First-principles data

With SevenNet-l3i5 (machine-learned potential), we obtain for a 2D slab of TiSn2S3Se3 (remark: doubtful: the cell and its end members may not have kept one structure) a ΔE_mix vs. isostructural 2D TiSSe and 2D SnSSe of 2.296 meV/atom.